Computed values

orthorhombic intermetallic Ru5RhGa6 in Immm, #71 by DFT-r2SCAN → field gradient Vzz (Rh) 1.04 ×10²¹ V/m², field gradient's asymmetry (Rh) 0.49
orthorhombic cesium mercury plutonium sulfide CsHgPuS3 in Cmcm, #63 by r2SCAN+rVV10 → field gradient Vzz (Cs) 5.89 ×10²¹ V/m², field gradient's asymmetry (Cs) 0.03, quadrupole coupling size (Cs) 0.488 MHz, highest NQR line (Cs) 0.105 MHz
MgAl2TeO6 in C2/c by DFT-r2SCAN → field gradient Vzz (Mg) 1.42 ×10²¹ V/m², field gradient's asymmetry (Mg) 0.58, quadrupole coupling size (Mg) 6.84 MHz, highest NQR line (Mg) 1.94 MHz, field gradient Vzz (Al) 1.79 ×10²¹ V/m², field gradient's asymmetry (Al) 0.95
monoclinic C11H19NO5 in P2_1, #4 by r2SCAN+rVV10 → field gradient Vzz (N) -9.95 ×10²¹ V/m², field gradient's asymmetry (N) 0.05, quadrupole coupling size (N) 4.92 MHz, highest NQR line (N) 3.76 MHz
Sr3MgPd8 in R3m by DFT-r2SCAN → field gradient Vzz (Mg) -0.27 ×10²¹ V/m², field gradient's asymmetry (Mg) 0.00, quadrupole coupling size (Mg) 1.29 MHz, highest NQR line (Mg) 0.388 MHz
Tl2OsO2F4 in C2/m by DFT-r2SCAN → field gradient Vzz (F) 15.7 ×10²¹ V/m², field gradient's asymmetry (F) 0.20
Sc2SnAs in Cmcm by DFT-r2SCAN → field gradient Vzz (Sn) -14.7 ×10²¹ V/m², field gradient's asymmetry (Sn) 0.97, field gradient Vzz (As) -7.16 ×10²¹ V/m², field gradient's asymmetry (As) 0.00, quadrupole coupling size (As) 53.8 MHz, highest NQR line (As) 26.9 MHz
monoclinic nickel iridium germanide NiIr2Ge4 in C2/m, #12 by DFT-r2SCAN → field gradient Vzz (Ni) -2.83 ×10²¹ V/m², field gradient's asymmetry (Ni) 0.72, quadrupole coupling size (Ni) 11.1 MHz, highest NQR line (Ni) 5.99 MHz
orthorhombic potassium thallium ruthenium chloride KTl2RuCl6 in Pmmn, #59 by r2SCAN+rVV10 → field gradient Vzz (K) 0.71 ×10²¹ V/m², field gradient's asymmetry (K) 0.87, quadrupole coupling size (K) 1.04 MHz, highest NQR line (K) 0.580 MHz, field gradient Vzz (Tl) -3.43 ×10²¹ V/m², field gradient's asymmetry (Tl) 0.48
tetragonal intermetallic Sm2Pd2In in P4/mbm, #127 by DFT-r2SCAN → field gradient Vzz (Pd) 11.9 ×10²¹ V/m², field gradient's asymmetry (Pd) 0.41, quadrupole coupling size (Pd) 190 MHz, highest NQR line (Pd) 55.2 MHz, field gradient Vzz (In) 7.78 ×10²¹ V/m², field gradient's asymmetry (In) 0.00
orthorhombic strontium yttrium gold sulfide SrYAuS3 in Cmcm, #63 by DFT-r2SCAN → field gradient Vzz (Sr) 2.15 ×10²¹ V/m², field gradient's asymmetry (Sr) 0.42, quadrupole coupling size (Sr) 15.9 MHz, highest NQR line (Sr) 2.61 MHz, field gradient Vzz (Y) 3.12 ×10²¹ V/m², field gradient's asymmetry (Y) 0.02
triclinic sodium thallium mercury chloride NaTlHg2Cl8 in P-1, #2 by r2SCAN+rVV10 → field gradient Vzz (Na) -0.55 ×10²¹ V/m², field gradient's asymmetry (Na) 0.86, quadrupole coupling size (Na) 1.38 MHz, highest NQR line (Na) 0.768 MHz, field gradient Vzz (Tl) 38.1 ×10²¹ V/m², field gradient's asymmetry (Tl) 0.17
monoclinic scandium titanium copper nitride Sc2Ti4Cu3N3 in C2/c, #15 by DFT-r2SCAN → field gradient Vzz (Sc) 1.53 ×10²¹ V/m², field gradient's asymmetry (Sc) 0.23, quadrupole coupling size (Sc) 8.12 MHz, highest NQR line (Sc) 1.73 MHz
tetragonal intermetallic CrFeNi2 in P4/mmm, #123 by DFT-r2SCAN → field gradient Vzz (Ni) -0.73 ×10²¹ V/m², field gradient's asymmetry (Ni) 0.16, quadrupole coupling size (Ni) 2.86 MHz, highest NQR line (Ni) 1.44 MHz
tetragonal zirconium germanide Zr3Ge in P4_2/n, #86 by DFT-r2SCAN → field gradient Vzz (Ge) 2.27 ×10²¹ V/m², field gradient's asymmetry (Ge) 0.75, quadrupole coupling size (Ge) 10.8 MHz, highest NQR line (Ge) 1.71 MHz
RbNa2Cd2F7 in I4/mmm by DFT-r2SCAN → field gradient Vzz (Rb) -1.47 ×10²¹ V/m², field gradient's asymmetry (Rb) 0.00, quadrupole coupling size (Rb) 4.74 MHz, highest NQR line (Rb) 2.37 MHz, field gradient Vzz (Na) 0.75 ×10²¹ V/m², field gradient's asymmetry (Na) 0.00
triclinic C12H13N3O in P-1, #2 by r2SCAN+rVV10 → field gradient Vzz (O) -16.4 ×10²¹ V/m², field gradient's asymmetry (O) 0.06, quadrupole coupling size (O) 10.2 MHz, highest NQR line (O) 3.05 MHz
orthorhombic intermetallic Mg2PdAg5 in Pbam, #55 by DFT-r2SCAN → field gradient Vzz (Mg) 0.29 ×10²¹ V/m², field gradient's asymmetry (Mg) 0.36, quadrupole coupling size (Mg) 1.40 MHz, highest NQR line (Mg) 0.409 MHz, field gradient Vzz (Pd) -5.27 ×10²¹ V/m², field gradient's asymmetry (Pd) 0.17
tetragonal RbMnCl2F in P4/mmm, #123 by r2SCAN+U → field gradient Vzz (Rb) 0.71 ×10²¹ V/m², field gradient's asymmetry (Rb) 0.00, quadrupole coupling size (Rb) 2.30 MHz, highest NQR line (Rb) 1.15 MHz, field gradient Vzz (Mn) -5.93 ×10²¹ V/m², field gradient's asymmetry (Mn) 0.00
orthorhombic K2CdBrCl3 in Immm, #71 by r2SCAN+rVV10 → field gradient Vzz (K) -1.17 ×10²¹ V/m², field gradient's asymmetry (K) 0.26, quadrupole coupling size (K) 1.70 MHz, highest NQR line (K) 0.860 MHz, field gradient Vzz (Cd) -4.81 ×10²¹ V/m², field gradient's asymmetry (Cd) 0.27
rhombohedral intermetallic W2CrMn3 in R-3m, #166 by DFT-r2SCAN → field gradient Vzz (Mn) -2.28 ×10²¹ V/m², field gradient's asymmetry (Mn) 0.68, quadrupole coupling size (Mn) 18.2 MHz, highest NQR line (Mn) 5.06 MHz
monoclinic plutonium vanadium chloride PuVCl6 in C2/m, #12 by r2SCAN+U+rVV10 → field gradient Vzz (V) 5.06 ×10²¹ V/m², field gradient's asymmetry (V) 0.38, quadrupole coupling size (V) 6.36 MHz, highest NQR line (V) 1.34 MHz
orthorhombic nickel vanadium telluride NiV2Te5 in Cmcm, #63 by r2SCAN+rVV10 → field gradient Vzz (Ni) -1.68 ×10²¹ V/m², field gradient's asymmetry (Ni) 0.85, quadrupole coupling size (Ni) 6.56 MHz, highest NQR line (Ni) 3.66 MHz, field gradient Vzz (V) 3.17 ×10²¹ V/m², field gradient's asymmetry (V) 0.17
Li4Ga in R-3m by DFT-r2SCAN → field gradient Vzz (Ga) -2.80 ×10²¹ V/m², field gradient's asymmetry (Ga) 0.01, quadrupole coupling size (Ga) 11.6 MHz, highest NQR line (Ga) 5.79 MHz